Computed values

crystal; symmetry; system; functional; remark; electron affinity (EA) [eV]; observed
(010) monoclinic Rb₂CaZn₂Se₄ surface; #12; 6.2 Å film; LDA; -; 3.2; -
(110) tetragonal MgBeSe₂ surface; #122; 6.0 Å film; MS1; -; 3.1; -
(110) tetragonal KTaN₂ surface; #122; 4.1 Å film; SCAN+rVV10; -; 2.7; -
(110) tetragonal YTaO₄ surface; #109; 7.3 Å film; PBEsol; -; 3.6; -
(11-20) trigonal CsSrSbBr₆ surface; #149; 11.4 Å film; HSE06; doubtful: the cells may differ in a second way, such as a distortion that only some of them made, so their differences needn't come from the stated change; 3.5; -
Sb2S3; P21/m; sheet, 3 layers; r²SCAN+rVV10; -; 4.0; -
(11-20) trigonal BaMgBiH surface; #156; 7.2 Å film; HSE06; -; 2.6; -
SnS; P212121; (010) surface, 8.9 Å film; HISS; -; 3.5; SnS (Pnma): electron affinity 3.65 eV (single crystal, 300 K, XPS and IPES)
(100) orthorhombic CsAuS surface; #63; 10.4 Å film; TM; -; 2.2; -
(010) monoclinic K₂Li₂ThS₄ surface; #12; 8.2 Å film; HSE06; -; 2.5; -
In4AlP3Sb2; I-4m2; (100) surface, 6.4 Å film; r2SCAN; -; 4.6; -
(010) orthorhombic Mg₂HgS₃ surface; #43; 6.1 Å film; HSE12; -; 3.3; -
(11-20) hexagonal LiBa₂CuP₂ surface; #187; 10.7 Å film; HLE16; -; 2.2; -
(100) orthorhombic Pb₅Se₄Te surface; #71; 8.7 Å film; BEEF-vdW; -; 3.8; -
Al2Se3; Imm2; (110) surface, 10.9 Å film; HSE06; -; 3.8; -
MgZnO2; Pna21; (100) surface, 11.3 Å film; HSE06; -; 3.0; -
Cs2CdAsH; P21/m; (100) surface, 14.5 Å film; r2SCAN; -; 0.6; -
TiS₂I₂; -; Hf_{Ti} in a sheet, 1 in 8; r²SCAN+D3(BJ); -; 5.0; -
orthorhombic Mo₂SSe₃; #26; atomically thin sheet, 1 layer; LDA; doubtful; 4.4; -
RbAuBr4; P21/c; (001) surface, 4.4 Å film; PBEsol; -; 5.0; -
CsVMo2O8; -; (10-10) film, about 15 Å thick; r2SCAN; -; 3.8; -
Rb2AgAuH6; I4/mmm; (100) surface, 8.7 Å film; HSE06; -; 1.8; -
(001) orthorhombic BaNiGe surface; #64; 3.9 Å film; optPBE-vdW; -; 3.9; -
(001) triclinic CdHg₂SeO₆ surface; #2; 13.9 Å film; PBEsol; -; 6.1; -